Relaxed structures from a DFT study of an O vacancy near the interface of SiO2 on relaxed Si0.5Ge0.5(001)

They can include metastable forms and reference structures, such as a clean host or a free molecule. Learned potentials proposed many of the starting structures, and made any amorphous part.

A periodic cell (Ge94H8O143Si178, charge -1, net moment 1 μB), relaxed in HSE06:
423
Lattice="11.1006 11.1006 0 -11.1006 11.1006 0 0.0499 0.6202 30.3851" pbc="T T T"
O -0.653 5.515 0.129
O -0.679 16.668 0.136
O -0.134 0.38 0.34
O -0.149 11.453 0.34
O -5.734 9.188 0.429
O 5.369 9.177 0.418
O -7.552 10.977 0.443
Ge 1.682 7.31 0.498
O 3.537 10.95 0.469
Ge -4.445 12.264 0.535
Ge 6.64 12.255 0.524
Ge 1.685 18.425 0.502
Si 4.699 4.777 0.738
Si 4.694 15.896 0.719
Si 0.964 1.494 0.828
Si -4.482 6.305 0.762
Si -1.174 10.271 0.824
Si 9.94 10.293 0.812
Si 0.963 12.564 0.79
Si -4.485 17.403 0.765
Si -1.584 4.446 0.918
Si -1.581 15.567 0.914
Si -5.249 8.306 1.726
Si 5.846 8.302 1.725
Si -8.378 11.434 1.82
Si 2.707 11.426 1.833
Si 2.851 5.736 1.897
Ge 0.103 8.559 1.935
Ge -5.462 14.028 1.938
Ge 5.623 14.029 1.914
Si 2.852 16.844 1.895
Ge 0.103 19.674 1.934
Ge -0.139 3.04 2.139
Si -2.861 11.269 2.062
Si 8.235 11.268 2.051
Ge -0.119 14.143 2.092
Si -2.899 5.655 2.333
Si -2.899 16.759 2.339
Ge -6.871 7.194 3.237
Ge 4.225 7.192 3.238
Si 1.454 4.38 3.32
Si -4.11 9.74 3.303
Si 6.988 9.738 3.298
Si -9.559 9.903 3.293
Si 1.534 9.895 3.3
Ge -6.974 12.697 3.302
Ge 4.12 12.7 3.296
Si 1.457 15.478 3.308
Ge -1.369 7.182 3.366
Ge -1.369 18.29 3.365
Ge -1.496 12.688 3.46
Ge 9.584 12.675 3.478
Si 6.938 15.264 3.54
Si -4.154 15.27 3.555
Ge -5.558 11.182 4.642
Ge 5.538 11.184 4.637
Si 2.785 2.997 4.72
Ge 0.037 5.721 4.727
Ge 5.517 5.686 4.734
Si -8.245 8.541 4.704
Si 2.853 8.538 4.708
Ge -11.055 11.227 4.694
Ge 0.045 11.231 4.692
Si 2.783 14.099 4.718
Ge 0.038 16.819 4.719
Ge 5.517 16.782 4.728
Si -2.73 8.53 4.777
Si 8.367 8.531 4.78
Si -2.787 2.925 4.936
Si -2.768 14.025 4.933
Ge 1.435 1.563 6.098
Si 4.116 4.346 6.138
Ge -4.103 7.074 6.104
Ge 1.466 7.129 6.103
Si -6.935 9.888 6.111
Si -1.367 9.895 6.128
Si 4.162 9.889 6.112
Si 9.733 9.893 6.13
Ge 1.436 12.663 6.099
Si 4.114 15.446 6.136
Ge -4.106 18.177 6.115
Ge 1.466 18.228 6.097
Si -1.37 4.354 6.153
Ge -4.162 12.557 6.158
Ge 6.927 12.557 6.162
Si -1.363 15.455 6.158
Ge 0.037 2.974 7.51
Si -2.748 5.694 7.521
Si 2.775 5.7 7.521
Ge -5.517 8.521 7.48
Ge 0.039 8.53 7.515
Ge 5.579 8.527 7.489
Si -8.3 11.242 7.492
Si -2.741 11.209 7.531
Si 2.798 11.244 7.499
Si 8.355 11.212 7.53
Ge -5.553 14.057 7.5
Ge 0.041 14.071 7.516
Ge 5.539 14.056 7.505
Si -2.749 16.788 7.527
Si 2.774 16.799 7.519
Ge 0.035 19.624 7.513
Si -4.114 4.319 8.878
Si 1.433 4.33 8.901
Ge -1.394 7.109 8.905
Ge 4.158 7.112 8.882
Si -9.648 9.886 8.895
Si -4.106 9.856 8.89
Si 1.453 9.885 8.907
Si 6.99 9.864 8.897
Ge -1.385 12.649 8.895
Ge -6.961 12.652 8.904
Ge 4.135 12.653 8.915
Ge 9.711 12.657 8.888
Si -4.111 15.408 8.889
Si 1.434 15.43 8.905
Ge -1.4 18.21 8.908
Ge 4.156 18.216 8.874
Si -2.743 2.976 10.262
Ge 0.017 5.673 10.289
Si -2.775 8.513 10.284
Si 2.809 8.514 10.291
Si 8.316 8.513 10.285
Ge -5.507 11.235 10.271
Ge 0.044 11.247 10.302
Ge 5.591 11.243 10.289
Si -8.309 14.08 10.281
Si -2.743 14.053 10.276
Si 2.789 14.08 10.295
Ge -5.531 16.787 10.265
Ge 0.005 16.764 10.286
Ge 5.564 16.791 10.259
Si 2.801 19.611 10.28
Ge 0.044 22.352 10.284
Si -6.927 9.877 11.644
Si -1.405 9.867 11.638
Si -1.413 20.989 11.614
Si -1.399 4.312 11.674
Ge -4.137 7.101 11.675
Ge 1.462 7.06 11.672
Si 4.186 9.866 11.667
Ge -9.65 12.69 11.695
Ge -4.09 12.654 11.679
Ge 1.454 12.683 11.713
Ge 7.008 12.698 11.668
Si -6.95 15.433 11.651
Si -1.406 15.404 11.678
Si 4.146 15.45 11.658
Ge -4.139 18.198 11.687
Ge 1.434 18.173 11.659
Si -2.776 5.669 13.031
Ge -0.009 8.476 12.988
Si -8.252 11.252 13.021
Si 2.867 11.255 13.038
Si 8.38 11.268 13.012
Ge -5.503 14.125 13.028
Ge 5.596 14.155 13.046
Si -2.785 16.75 13.036
Ge -0.052 19.577 12.971
Ge 0.032 3.008 13.111
Si 2.812 5.644 13.093
Ge -5.571 8.506 13.08
Ge 5.538 8.496 13.113
Si -2.72 11.225 13.053
Ge 0.021 14.096 13.115
Si 2.768 16.745 13.08
Si 1.381 20.977 14.24
Si 1.431 9.856 14.274
Ge -1.378 7.003 14.407
Si -4.072 9.838 14.408
Si 7.075 9.862 14.359
Ge -6.844 12.672 14.412
Ge 4.263 12.695 14.429
Ge -1.428 18.131 14.408
Ge 4.145 7.017 14.533
Ge -1.384 12.646 14.477
Ge 9.706 12.676 14.46
Si -4.169 15.496 14.484
Si 6.94 15.545 14.499
Ge 4.054 18.2 14.467
Si 1.468 4.318 14.551
Si 1.44 15.422 14.561
Si 2.665 8.49 15.735
Si 2.584 19.625 15.721
Ge 0.073 22.293 15.746
Si -2.709 8.46 15.762
Ge -5.396 11.23 15.809
Ge 0.122 11.198 15.758
Ge 5.748 11.233 15.773
Si -2.802 14.094 15.768
Si 8.32 14.133 15.798
Si -2.803 19.538 15.77
Si -8.268 13.961 15.881
Si 2.812 13.965 15.884
Ge 0.016 16.851 15.929
Ge 5.508 16.939 15.948
Ge 0.062 5.737 15.96
Ge -5.431 16.901 16.049
Ge 3.827 10.213 16.848
Ge -7.376 10.255 16.849
Si -0.895 9.407 16.939
Si -9.105 11.954 16.946
Si -0.976 20.495 16.906
Si 6.266 8.035 16.986
Si 2.056 11.918 16.96
Si 0.842 7.756 17.088
Si 7.131 12.664 17.149
Si 0.773 18.859 17.069
Si -4.146 7.311 17.247
Si -3.985 12.659 17.164
Si -6.859 15.347 17.218
Si 4.201 15.363 17.226
Ge -1.278 4.155 17.319
Ge -1.376 15.313 17.259
H -0.296 3.08 17.804
H -0.429 14.259 17.873
O -2.761 12.026 18.09
O 8.349 12.068 18.108
O -3.447 6.206 18.204
O 3.284 5.069 18.326
O -4.729 8.45 18.292
H -7.193 9.864 18.311
H 4.025 9.881 18.326
O 3.245 16.176 18.335
Si -5.641 13.716 18.421
Si 5.477 13.739 18.383
O -1.298 9.857 18.478
O -1.315 20.976 18.453
O 6.666 8.19 18.606
O 1.836 11.833 18.623
O -9.304 11.87 18.607
O 1.039 7.657 18.743
O 0.994 18.757 18.721
O -6.789 12.614 18.837
O 4.309 12.67 18.811
Si -2.484 16.681 18.973
Si -2.305 5.452 19.057
Si -2.196 10.993 19.191
Si 8.924 11.018 19.193
O 0.888 5.189 19.505
Si -8.239 12.644 19.547
Si 2.871 12.667 19.542
O 0.819 16.286 19.467
O -1.341 17.719 19.537
O 2.249 3.016 19.622
Si 2.378 4.595 19.579
O -1.268 6.579 19.614
O 2.193 14.114 19.593
Si 2.308 15.695 19.567
Si 0.331 6.675 19.814
Si -4.555 9.074 19.774
O -3.504 10.29 19.844
O -5.012 14.218 19.833
O 6.161 14.211 19.776
Si 0.254 17.772 19.772
Si 6.675 9.059 19.941
O 7.627 10.354 19.892
O -5.993 9.61 20.321
O 9.884 11.75 20.297
O -1.276 11.758 20.305
O -3.05 15.892 20.307
O -3.027 4.781 20.353
O 5.193 9.583 20.396
O -4.057 7.935 20.832
Si 6.643 15.3 20.842
Si -4.459 15.319 20.855
O 5.501 16.441 20.915
O 2.981 5.038 21
O -8.033 12.112 21.043
O 3.136 12.174 21.045
O 2.906 16.131 20.995
O -5.538 16.512 20.955
O 7.199 8.067 21.118
O 3.882 18.521 21.081
O 3.905 7.445 21.172
O 0.668 7.114 21.33
O 0.598 18.177 21.298
Si 4.132 16.996 21.545
Si 4.179 5.915 21.588
Si -6.778 8.899 21.553
Si 4.341 8.932 21.611
Si -0.701 11.398 21.78
Si 10.377 11.356 21.792
O -8.061 9.722 22.047
O 3.028 9.768 22.002
O -1.179 9.881 22.017
O 0.899 11.42 22.028
O -1.318 20.974 22.022
O -10.231 11.292 22.088
Si -8.625 11.23 22.243
Si 2.498 11.284 22.216
O 6.804 14.548 22.252
O -4.28 14.59 22.278
Si -4.275 7.922 22.436
Si 6.816 8.041 22.677
O -5.674 8.699 22.744
Si 0.527 6.883 22.916
O 5.378 8.78 22.871
O -1.365 12.362 22.882
O 9.745 12.374 22.865
Si 0.458 17.944 22.882
O -4.295 6.417 23.004
O 4.148 5.745 23.196
O -3.09 8.632 23.217
O 4.114 16.889 23.159
O -4.325 17.613 23.168
O -0.119 5.451 23.28
Si -1.572 9.081 23.346
O -0.145 16.499 23.275
Si -1.6 20.202 23.4
O 7.942 8.769 23.547
O -0.608 18.964 23.498
O -0.485 7.94 23.565
O 1.871 18.135 23.638
O 1.941 7.04 23.664
O -8.079 11.751 23.676
O 3.025 11.755 23.672
Si -4.616 14.145 23.788
Si 6.493 14.129 23.773
O 5.103 13.336 23.91
O -6.013 13.355 23.909
O -1.398 3.478 24.179
Si -1.9 13.04 24.239
Si 9.215 13.068 24.212
O -3.508 13.076 24.263
O 7.607 13.072 24.262
O -1.368 14.534 24.263
Si 3.137 17.424 24.335
Si 3.183 6.301 24.367
Si -1.052 4.989 24.514
Si -3.995 5.898 24.51
Si -1.043 16.059 24.543
Si -3.992 16.993 24.621
O -1.301 21.13 24.639
O -2.396 5.864 24.686
O -1.579 9.975 24.654
Si -7.115 12.512 24.733
Si 3.992 12.507 24.73
O -4.602 15.492 24.704
O 6.511 15.497 24.659
O -2.392 16.918 24.74
O 2.72 16.162 25.235
O 2.722 5.049 25.258
O 3.945 7.363 25.309
O 3.89 18.502 25.272
O -8.015 13.576 25.541
O 3.093 13.583 25.516
O -4.637 6.954 25.563
O -1.39 12.318 25.594
O 9.755 12.387 25.577
O -4.6 18.012 25.733
O -6.438 11.522 25.839
O 4.654 11.511 25.84
O -0.259 5.082 25.908
Si -1.015 10.781 25.889
Si 10.204 10.876 25.898
O -0.227 16.205 25.921
O 0.592 10.612 26.016
O 0.705 21.871 26.076
Si 3.145 3.893 26.288
Si -5.961 7.568 26.288
Si 3.134 15 26.264
Si 5.144 7.548 26.376
O -5.866 9.124 26.732
O 5.206 9.114 26.785
O -6.516 15.275 26.961
O 4.565 15.282 26.951
Si -6.597 10.524 27.119
Si 4.456 10.519 27.119
O -1.681 10.196 27.242
O 9.504 10.259 27.221
O 2.863 10.294 27.297
O -8.178 10.29 27.364
Si 1.386 10.897 27.4
O 2.139 3.882 27.524
Si -0.512 5.027 27.492
Si -9.63 10.944 27.487
O 2.11 14.95 27.485
Si -0.505 16.142 27.501
O 4.926 17.794 27.632
O 4.873 6.684 27.718
O 1.308 12.477 27.662
O -2.013 5.53 27.84
O -9.662 12.504 27.829
O -2.005 16.657 27.84
O -0.298 3.512 28.067
O -0.323 14.62 28.067
Si -5.977 16.236 28.137
Si 5.127 16.256 28.105
O 0.55 6.046 28.179
O 0.562 17.142 28.206
Si 1.184 2.897 28.341
Si 1.144 13.949 28.271
O -4.419 15.834 28.272
O 6.674 15.82 28.267
O -6.05 11.127 28.54
O 4.975 11.128 28.545
Si -0.976 9.676 28.599
O 0.582 10.152 28.588
Si -0.934 20.805 28.587
O 0.629 21.261 28.621
O -0.893 19.21 28.741
O -0.918 8.084 28.776
Si -3.149 5.39 28.977
Si -3.142 16.51 28.976
Si 0.156 7.029 29.406
Si 0.158 18.151 29.407
O 4.39 16.108 29.536
O -6.701 16.038 29.568
O -3.67 6.788 29.654
H -3.677 13.408 29.683
H 7.406 13.39 29.666
O -3.668 17.904 29.658
O -1.79 10.313 29.831
O 9.336 10.335 29.812
O 1.568 13.905 29.82
O 1.553 2.928 29.902
O -2.543 4.436 30.157
Si 5.041 11.248 30.185
Si -6.037 11.26 30.182
O -2.535 15.553 30.152
H 2.761 8.926 30.348
H 2.769 20.037 30.358

A periodic cell (Ge94H8O143Si178, charge -2), relaxed in HSE06:
423
Lattice="11.1006 11.1006 0 -11.1006 11.1006 0 0.0499 0.6202 30.3851" pbc="T T T"
O -0.637 5.494 0.135
O -0.659 16.654 0.148
O -0.127 0.395 0.328
O -0.151 11.453 0.34
O -5.737 9.192 0.434
O 5.368 9.176 0.414
O -7.549 10.987 0.432
Ge 1.686 7.309 0.502
O 3.534 10.948 0.471
Ge -4.44 12.265 0.538
Ge 6.636 12.256 0.521
Ge 1.694 18.426 0.506
Si 4.702 4.776 0.738
Si 4.695 15.899 0.719
Si 0.963 1.51 0.835
Si -4.482 6.308 0.763
Si -1.175 10.271 0.828
Si 9.943 10.303 0.786
Si 0.961 12.564 0.791
Si -4.484 17.403 0.767
Si -1.585 4.44 0.922
Si -1.579 15.563 0.92
Si -5.249 8.308 1.729
Si 5.844 8.302 1.724
Si -8.376 11.44 1.812
Si 2.705 11.426 1.835
Si 2.853 5.732 1.899
Ge 0.104 8.559 1.937
Ge -5.459 14.029 1.94
Ge 5.621 14.03 1.913
Si 2.855 16.844 1.899
Ge 0.1 19.681 1.921
Si 8.237 11.265 2.039
Si -2.86 11.27 2.067
Ge -0.119 14.139 2.098
Ge -0.148 3.038 2.155
Si -2.898 5.657 2.332
Si -2.897 16.761 2.339
Ge -6.869 7.194 3.24
Ge 4.226 7.19 3.239
Si 1.454 4.38 3.323
Si -4.11 9.741 3.305
Si 6.991 9.739 3.293
Si -9.56 9.907 3.284
Si 1.533 9.895 3.303
Ge -6.973 12.697 3.3
Ge 4.12 12.701 3.296
Si 1.457 15.478 3.31
Ge -1.368 7.181 3.368
Ge -1.367 18.295 3.36
Ge -1.495 12.686 3.467
Ge 9.578 12.666 3.482
Si 6.938 15.264 3.539
Si -4.152 15.271 3.557
Ge -5.558 11.184 4.643
Ge 5.541 11.184 4.636
Si 2.786 2.997 4.72
Ge 0.039 5.721 4.729
Ge 5.518 5.686 4.736
Si -8.248 8.544 4.7
Si 2.854 8.537 4.709
Ge -11.055 11.225 4.694
Ge 0.046 11.229 4.697
Si 2.784 14.099 4.719
Ge 0.039 16.822 4.717
Ge 5.518 16.781 4.729
Si -2.73 8.529 4.778
Si 8.368 8.532 4.777
Si -2.789 2.922 4.936
Si -2.768 14.027 4.936
Ge 1.435 1.562 6.098
Si 4.117 4.345 6.139
Ge -4.103 7.073 6.105
Ge 1.466 7.13 6.105
Si -6.937 9.889 6.109
Si -1.367 9.893 6.131
Si 4.165 9.889 6.111
Si 9.733 9.892 6.131
Ge 1.437 12.664 6.102
Si 4.115 15.446 6.137
Ge -4.103 18.178 6.115
Ge 1.466 18.231 6.096
Si -1.368 4.35 6.151
Ge -4.162 12.558 6.16
Ge 6.926 12.556 6.165
Si -1.361 15.458 6.158
Ge 0.038 2.973 7.511
Si -2.746 5.69 7.517
Si 2.777 5.699 7.522
Ge -5.519 8.521 7.479
Ge 0.039 8.529 7.518
Ge 5.581 8.527 7.49
Si -8.301 11.242 7.493
Si -2.741 11.21 7.532
Si 2.8 11.243 7.498
Si 8.356 11.211 7.531
Ge -5.553 14.058 7.503
Ge 0.041 14.073 7.517
Ge 5.539 14.056 7.508
Si -2.747 16.79 7.528
Si 2.774 16.801 7.519
Ge 0.034 19.624 7.516
Si -4.11 4.319 8.877
Si 1.435 4.328 8.903
Ge -1.394 7.103 8.903
Ge 4.16 7.111 8.884
Si -9.647 9.887 8.896
Si -4.109 9.856 8.889
Si 1.455 9.886 8.906
Si 6.992 9.864 8.899
Ge -6.961 12.651 8.906
Ge -1.385 12.651 8.896
Ge 4.136 12.652 8.917
Ge 9.713 12.655 8.891
Si -4.11 15.409 8.891
Si 1.435 15.433 8.907
Ge -1.4 18.209 8.912
Ge 4.156 18.218 8.876
Si -2.741 2.976 10.263
Ge 0.018 5.671 10.289
Si -2.775 8.509 10.277
Si 2.81 8.515 10.29
Si 8.316 8.512 10.29
Ge -5.506 11.236 10.275
Ge 0.046 11.248 10.302
Ge 5.592 11.243 10.291
Si -8.305 14.08 10.286
Si -2.742 14.055 10.278
Si 2.789 14.08 10.293
Ge -5.529 16.788 10.269
Ge 0.006 16.765 10.291
Ge 5.567 16.791 10.257
Si 2.799 19.611 10.284
Ge 0.045 22.35 10.289
Si -6.929 9.878 11.647
Si -1.406 9.863 11.628
Si -1.41 20.985 11.619
Si -1.397 4.31 11.676
Ge -4.139 7.104 11.675
Ge 1.463 7.058 11.67
Si 4.187 9.865 11.669
Ge -9.648 12.689 11.699
Ge -4.09 12.656 11.681
Ge 1.453 12.687 11.714
Ge 7.01 12.698 11.669
Si -6.943 15.431 11.657
Si -1.405 15.404 11.681
Si 4.148 15.453 11.652
Ge -4.137 18.197 11.693
Ge 1.432 18.177 11.666
Si -2.776 5.671 13.028
Ge -0.008 8.477 12.981
Si -2.715 11.221 13.043
Si -8.252 11.252 13.028
Si 2.866 11.255 13.036
Si 8.38 11.266 13.014
Ge -5.487 14.134 13.042
Ge 5.591 14.153 13.041
Si -2.783 16.749 13.041
Ge -0.06 19.573 12.987
Ge 0.035 3.006 13.116
Si 2.816 5.649 13.091
Ge -5.573 8.508 13.086
Ge 5.535 8.494 13.116
Ge 0.022 14.096 13.119
Si 2.767 16.74 13.077
Si 1.38 20.976 14.247
Si 1.427 9.857 14.273
Ge -1.379 7.007 14.404
Si -4.073 9.848 14.406
Si 7.078 9.857 14.361
Ge -6.837 12.674 14.41
Ge 4.258 12.697 14.43
Ge -1.424 18.114 14.425
Ge 4.153 7.008 14.538
Ge -1.396 12.648 14.468
Ge 9.712 12.669 14.464
Si -4.138 15.485 14.505
Si 6.937 15.546 14.491
Ge 4.045 18.203 14.467
Si 1.476 4.32 14.551
Si 1.424 15.442 14.561
Si 2.665 8.486 15.724
Ge 0.114 11.204 15.745
Si 2.574 19.621 15.732
Si -2.71 8.466 15.758
Ge -5.386 11.247 15.817
Ge 5.745 11.226 15.768
Si -2.729 14.124 15.789
Si 8.317 14.133 15.786
Si -2.807 19.53 15.773
Ge 0.075 22.289 15.763
Si -8.249 13.973 15.882
Si 2.792 13.967 15.869
Ge 5.503 16.934 15.941
Ge 0.062 5.738 15.955
Ge -0.021 16.807 15.955
Ge -5.394 16.92 16.058
Ge 3.82 10.211 16.84
Ge -7.372 10.258 16.841
Si -0.893 9.412 16.935
Si -9.094 11.967 16.946
Si -0.981 20.482 16.917
Si 6.263 8.059 16.991
Si 2.047 11.921 16.951
Si 0.842 7.759 17.083
Si -3.959 12.692 17.147
Si 7.128 12.666 17.137
Si 0.759 18.826 17.065
Si -4.151 7.312 17.236
Si -6.831 15.366 17.215
Si 4.188 15.353 17.211
Ge -1.283 4.154 17.309
Ge -1.294 15.231 17.392
H -0.193 14.118 17.542
H -0.302 3.08 17.798
O -2.761 12.019 18.084
O 8.356 12.084 18.094
O -3.444 6.215 18.198
O 3.294 5.086 18.311
O -4.741 8.448 18.281
H -7.195 9.877 18.307
H 4.018 9.873 18.317
O 3.245 16.172 18.323
Si -5.609 13.742 18.422
Si 5.468 13.732 18.369
O -1.292 9.86 18.477
O -1.339 20.979 18.457
O 6.608 8.342 18.597
O 1.837 11.827 18.615
O -9.279 11.9 18.61
O 1.037 7.651 18.74
O 0.99 18.717 18.712
O -6.755 12.625 18.824
O 4.32 12.646 18.81
Si -2.655 16.785 18.939
Si -2.31 5.45 19.049
Si -2.199 10.993 19.185
Si 8.926 11.042 19.19
O 0.802 16.244 19.43
O 0.898 5.178 19.492
Si -8.198 12.66 19.544
Si 2.878 12.651 19.536
Si 2.295 15.687 19.547
O -1.365 17.715 19.527
O 2.304 3.035 19.65
Si 2.403 4.614 19.573
O -1.265 6.564 19.615
O 2.226 14.104 19.596
Si 0.213 17.726 19.743
Si 0.335 6.66 19.806
Si -4.563 9.073 19.761
O -3.503 10.28 19.837
O -5.003 14.236 19.843
O 6.143 14.225 19.761
O 7.625 10.432 19.931
Si 6.651 9.15 19.961
O -3.044 4.787 20.345
O -5.997 9.616 20.315
O -1.293 11.752 20.315
O 9.908 11.775 20.278
O 5.176 9.674 20.446
O -3.004 15.898 20.361
O -4.072 7.929 20.819
Si 6.622 15.312 20.826
Si -4.416 15.337 20.856
O 5.482 16.454 20.909
O 2.99 5.1 20.986
O -7.991 12.111 21.037
O 3.129 12.151 21.041
O 2.886 16.141 20.976
O -5.515 16.523 20.971
O 7.171 8.141 21.127
O 3.867 18.534 21.068
O 3.95 7.481 21.186
O 0.671 7.091 21.326
O 0.625 18.104 21.27
Si -6.787 8.906 21.544
Si 4.105 17.006 21.528
Si 4.209 5.942 21.583
Si 4.34 8.974 21.643
Si -0.722 11.399 21.789
Si 10.395 11.37 21.769
O -8.066 9.731 22.048
O 2.996 9.765 22.037
O -1.164 9.87 22.026
O 0.878 11.448 22.041
O -1.264 20.973 21.986
O -10.215 11.345 22.077
Si -8.611 11.248 22.234
Si 2.474 11.289 22.222
O 6.779 14.557 22.237
O -4.291 14.587 22.285
Si -4.286 7.919 22.422
Si 6.818 8.115 22.693
O -5.682 8.699 22.735
O 9.722 12.358 22.849
Si 0.438 17.887 22.843
Si 0.522 6.853 22.909
O 5.373 8.837 22.91
O -1.412 12.338 22.9
O -4.306 6.415 22.994
O 4.079 16.905 23.145
O 4.16 5.761 23.192
O -3.097 8.626 23.199
O -4.302 17.687 23.184
O -0.128 5.419 23.27
Si -1.574 9.058 23.34
O -0.124 16.436 23.279
O -0.702 18.864 23.392
Si -1.572 20.19 23.352
O 7.949 8.875 23.54
O -0.503 7.902 23.553
O 1.823 18.136 23.65
O 1.928 7.016 23.673
O -8.073 11.76 23.675
O 2.999 11.766 23.678
Si 6.467 14.134 23.753
Si -4.633 14.172 23.792
O 5.083 13.333 23.899
O -6.033 13.388 23.931
O -1.372 3.439 24.219
Si 9.193 13.045 24.198
O 7.587 13.084 24.237
Si -1.931 13.026 24.258
O -3.535 13.101 24.295
O -1.357 14.502 24.311
Si 3.108 17.436 24.326
Si 3.187 6.293 24.363
Si -1.056 4.966 24.511
Si -4.011 5.891 24.497
Si -1.038 16.036 24.546
O 6.477 15.497 24.647
Si -3.985 17.019 24.616
O -1.119 21.044 24.602
O -2.412 5.827 24.671
O -1.58 9.926 24.666
Si -7.119 12.517 24.741
Si 3.975 12.51 24.729
O -4.623 15.531 24.693
O -2.388 16.898 24.736
O 2.718 16.172 25.24
O 2.738 5.031 25.25
O 3.941 7.355 25.313
O 3.875 18.512 25.26
O 3.086 13.591 25.519
O -4.647 6.951 25.551
O -1.438 12.279 25.607
O 9.685 12.309 25.55
O -8.03 13.557 25.573
O -4.588 18.03 25.743
O -6.432 11.522 25.837
O 4.638 11.514 25.839
O -0.264 5.099 25.904
Si -1.036 10.751 25.894
Si 10.236 10.835 25.87
O -0.224 16.213 25.925
O 0.574 10.608 26.023
O 0.733 21.952 26.094
Si 3.15 3.887 26.294
Si -5.973 7.568 26.273
Si 3.128 15.008 26.264
Si 5.143 7.548 26.376
O -5.869 9.122 26.725
O 5.192 9.115 26.788
O -6.509 15.264 26.966
O 4.561 15.28 26.955
Si -6.588 10.526 27.118
Si 4.443 10.52 27.117
O -1.695 10.161 27.25
O 9.531 10.187 27.177
O 2.849 10.296 27.3
O -8.168 10.301 27.38
Si 1.372 10.897 27.403
O 2.147 3.899 27.535
Si -0.511 5.034 27.487
Si -9.614 10.969 27.511
O 2.107 14.952 27.487
Si -0.503 16.147 27.502
O 4.917 17.795 27.619
O 4.875 6.68 27.716
O 1.296 12.477 27.664
O -2.013 5.531 27.841
O -2.001 16.667 27.845
O -9.625 12.517 27.904
O -0.291 3.516 28.057
O -0.327 14.625 28.07
Si -5.972 16.233 28.137
Si 5.124 16.261 28.101
O 0.549 6.052 28.177
O 0.567 17.144 28.209
Si 1.139 13.95 28.272
O -4.414 15.834 28.273
O 6.672 15.827 28.264
Si 1.194 2.921 28.363
O -6.032 11.125 28.538
O 4.965 11.129 28.544
Si -0.984 9.665 28.611
O 0.572 10.149 28.593
Si -0.925 20.792 28.572
O 0.635 21.254 28.614
O -0.923 8.076 28.804
O -0.89 19.203 28.772
Si -3.15 5.392 28.978
Si -3.138 16.514 28.978
Si 0.16 7.022 29.416
Si 0.169 18.144 29.419
O 4.389 16.117 29.535
O -6.696 16.036 29.568
O -3.669 6.791 29.654
H -3.67 13.408 29.686
H 7.396 13.391 29.66
O -3.666 17.906 29.66
O -1.797 10.314 29.837
O 9.342 10.361 29.775
O 1.565 13.905 29.821
O 1.54 2.985 29.929
O -2.546 4.437 30.157
Si 5.036 11.248 30.184
Si -6.031 11.263 30.18
O -2.531 15.556 30.153
H 2.761 8.924 30.347
H 2.778 20.035 30.357
